First-principles data

Al₃InP₃As grown cation-first on Si₂Ge₅Sn that is strained by −1.6% by DFT (PBEsol) → strain magnitude in the barrier 0.139 %
AlInAs2 on AlIn3As4 at +0.25% strain, cation first by DFT (PBEsol) → strain magnitude in the barrier 2.01 %
AlSb grown cation-first on AlGa₃Sb₄ that is strained by +0% by DFT (PBEsol) → strain magnitude in the barrier 0.560 %
In₄P₃As grown cation-first on GaIn₃As₄ that is strained by +0% by DFT (PBEsol) → strain magnitude in the barrier 0.843 %
GaInP2 on Ga4PAs3 at +0.9% strain, cation first by DFT (PBEsol) → strain magnitude in the barrier 0.0541 %
GaIn₃P₂As₂ grown cation-first on AlGa₃As₂Sb₂ that is strained by −0.9% by DFT (PBEsol) → strain magnitude in the barrier 0.571 %
Mg₂ZnCdSe₄ grown cation-first on GaInAs₂ that is strained by +0.9% by DFT (PBEsol) → strain magnitude in the barrier 0.494 %
In₂PAs/AlGaSb₂ heterostructure with an anion-first interface and −1.8% strain in AlGaSb₂ by DFT (PBEsol) → strain magnitude in the barrier 0.703 %
ZnSe on Ga3InAs4 at +0% strain, cation first by DFT (PBEsol) → strain magnitude in the barrier 2.37 %
AlIn₃As₄ grown cation-first on AlGa₃Sb₄ that is strained by −0.5% by DFT (PBEsol) → strain magnitude in the barrier 1.82 %
cation-first Al₂PAs/SiGe₃ at −1.2% strain with As–Zn pairs by DFT (PBEsol) → strain magnitude in the barrier 0.451 %
Al3GaAs4 on GaAs at −1% strain, cation first by DFT (PBEsol) → strain magnitude in the barrier 1.20 %
GaInPAs on Ga3InAs4 at +0.75% strain, cation first by DFT (PBEsol) → strain magnitude in the barrier 0.767 %
Ga₂In₂AsSb₃ grown cation-first on InAs that is strained by −1% by DFT (PBEsol) → strain magnitude in the barrier 2.88 %
AlP on Si at +0% strain, cation first by DFT (PBEsol) → strain magnitude in the barrier 0.658 %
MgZn2CdSe4 on Ga2In2PAs3 at +0% strain, cation first by DFT (PBEsol) → strain magnitude in the barrier 0.0279 %
Al₄As₃Sb/GaIn₃As₄ heterostructure with an anion-first interface and +0% strain in GaIn₃As₄ by DFT (PBEsol) → strain magnitude in the barrier 3.18 %
AlGa₃As₂Sb₂ grown cation-first on GaInAs₂ that is strained by +0.5% by DFT (PBEsol) → strain magnitude in the barrier 0.157 %
GaIn₃As₄ grown cation-first on In₂PAs that is strained by +0.5% by DFT (PBEsol) → strain magnitude in the barrier 0.538 %
Ga₃InSb₄ grown cation-first on AlGa₂InSb₄ that is strained by +0% by DFT (PBEsol) → strain magnitude in the barrier 0.185 %
AlAs on GaSb at +0% strain, cation first by DFT (PBEsol) → strain magnitude in the barrier 7.70 %
Al4AsSb3 on GaIn3As4 at +1% strain, cation first by DFT (PBEsol) → strain magnitude in the barrier 0.0464 %
Al₃InAs₂Sb₂ grown cation-first on AlGa₃Sb₄ that is strained by +0% by DFT (PBEsol) → strain magnitude in the barrier 1.84 %
GaInAsSb grown cation-first on InAs that is strained by −1.2% by DFT (PBEsol) → strain magnitude in the barrier 1.32 %
Al₃InAs₄ grown cation-first on Ge₇Sn that is strained by +1% by DFT (PBEsol) → strain magnitude in the barrier 1.09 %
InP grown cation-first on GaIn₃As₄ that is strained by −1.7% by DFT (PBEsol) → strain magnitude in the barrier 0.00997 %
GaIn₃As₄ grown cation-first on Ga₃InAs₄ that is strained by +0.8% by DFT (PBEsol) → strain magnitude in the barrier 2.80 %
MgCd3S3Te on InAs at −1.5% strain, cation first by DFT (PBEsol) → strain magnitude in the barrier 0.682 %
CdSe grown cation-first on Ga₃InAs₄ that is strained by +1% by DFT (PBEsol) → strain magnitude in the barrier 4.24 %
GaInPAs/Ge heterojunction with cation–Ge interface bonds, Ga–Sn pairs and +1% strain in the Ge by DFT (PBEsol) → strain magnitude in the barrier 0.590 %
Ga2In2As3Sb on SiGe3 at −1.2% strain, cation first by DFT (PBEsol) → strain magnitude in the barrier 7.30 %
GaInP₂ grown cation-first on Ga₃InAs₄ that is strained by +0% by DFT (PBEsol) → strain magnitude in the barrier 1.92 %